Computed values

HSE06 (partly with r2SCAN force constants) + T-matrix and Boltzmann transport run on 4H-SiC, substitutional Cr on the Si site (Cr_Si), polytype 4H, site Si(h), charge state 0, 2 unpaired e⁻, defect conc. 1E20/cm³, avg. over directions (remark: the same calculation in r2SCAN missed its lab check; leaves out scattering by the defect's spin or reorientation; from a small supercell, whose images affect the defect strongly) finished: lattice thermal conductivity at 300 K (with only the defect's mass change) = 324 W/(m K), lattice thermal conductivity at 300 K (with only the defect's force-constant change) = 359 W/(m K)